{"formula": "polar orthorhombic HfO2 (space group 29) with cation-site La at 6.25% and compensating O vacancies on 1.56% of the O sublattice", "case": "single-domain (111) epitaxial film at -2% in-plane biaxial strain, single Hf30La2O63 SQS, 1 ∥ long axis, 3 ∥ polarization defined relative to the fluorite phase", "xc": "LDA", "remark": "not checked against measurements", "piezoelectric tensor element e33 [C/m2]": -1.94, "piezoelectric tensor element e31 [C/m2]": -0.97, "piezoelectric tensor element e32 [C/m2]": -1.53, "piezoelectric tensor element e15 [C/m2]": -0.17, "piezoelectric tensor element e24 [C/m2]": 0.73}
{"formula": "a-In-Zn-O (cation ratio In:Zn = 1:1)", "case": "O atom (bonded to 3 In and 1 Zn; 3.05 Å from the defect) at an O vacancy (charge +2; the missing O was bonded to 2 In and 1 Zn; nearest metals In at 2.0 Å, In at 2.1 Å, Zn at 2.8 Å, Zn at 3.3 Å and Zn at 3.5 Å)", "xc": "LAK on r²SCAN geometries", "remark": "such values missed their lab check; a learned potential made the glass; the sign means little, as η is near 1", "electric quadrupole coupling constant C_Q of the O-17 nucleus [MHz]": -2.30}